DFT results

ScGa7N8 (Cm) was studied in r2SCAN+rVV10, where its net magnetic moment μ equals 0.00 μ_B/atom.
SrRhAs (P2_13) was studied in r2SCAN, where its net magnetic moment μ equals 0.00 μ_B/atom.
Within r2SCANh, LuBiO4 (P4/nbm) is found to have a net magnetic moment μ of 0.00 μ_B/atom.
Within r2SCAN, CaHo8Cu8Pb7 (Fmm2) (remark: 4f moments left out) is found to have a net magnetic moment μ of 0.00 μ_B/atom.
Cu3As (P6_3/mmc) was studied in r2SCAN, where its net magnetic moment μ equals 0.00 μ_B/atom.
Within r2SCAN, La2Cu2In (P4/mbm) is found to have a net magnetic moment μ of 0.00 μ_B/atom.
Within HSE06, Ba3Si6O12N2 (P-3) is found to have a net magnetic moment μ of 0.00 μ_B/atom.
Within HSE06, Pb8Ti7GeO24 (Pm-3m) is found to have a net magnetic moment μ of 0.00 μ_B/atom.
MgHgS2 (I-42d) was studied in r2SCAN+rVV10, where its net magnetic moment μ equals 0.00 μ_B/atom.
A15 V3Ge (Pm-3n) was studied in r2SCAN+rVV10 (remark: the magnetic order is undecided), where its net magnetic moment μ equals 0.12 μ_B/atom.
Co3P (I-4) was studied in r2SCAN, where its net magnetic moment μ equals 0.94 μ_B/atom.
OsSbTe (P2_1/c) was studied in r2SCAN, where its net magnetic moment μ equals 0.00 μ_B/atom.
Within r2SCAN, Sc2GeTe (R-3m) is found to have a net magnetic moment μ of 0.00 μ_B/atom.
Cu7NiCr8O32 (P-1) was studied in r2SCAN+U (remark: the magnetic order is undecided), where its net magnetic moment μ equals 0.06 μ_B/atom.
NdRh2P2 (P4/nmm) was studied in r2SCAN (remark: 4f moments left out), where its net magnetic moment μ equals 0.00 μ_B/atom.
Within r2SCAN+rVV10, Sc3ZrO6 (Ia-3) is found to have a net magnetic moment μ of 0.00 μ_B/atom.
SrZn2O3 (Cmc2_1) was studied in r2SCAN, where its net magnetic moment μ equals 0.00 μ_B/atom.
Within r2SCANh, pyrite-type SnO2 (Pa-3) is found to have a net magnetic moment μ of 0.00 μ_B/atom.
Bi4As2Te3 (P-3m1) was studied in HSE06+D3, where its net magnetic moment μ equals 0.00 μ_B/atom.
Within r2SCAN, LaYIn6 (P4/mmm) is found to have a net magnetic moment μ of 0.00 μ_B/atom.
Within r2SCAN+rVV10, OsIn32As7P24 (P2) (remark: the magnetic order is undecided) is found to have a net magnetic moment μ of 0.02 μ_B/atom.
ScPd5P (P4/mmm) was studied in r2SCAN, where its net magnetic moment μ equals 0.00 μ_B/atom.
BiInTe2 (R3m) was studied in r2SCAN+rVV10, where its net magnetic moment μ equals 0.00 μ_B/atom.
Within r2SCAN+rVV10, insizwaite (PtBi2) is found to have a net magnetic moment μ of 0.00 μ_B/atom.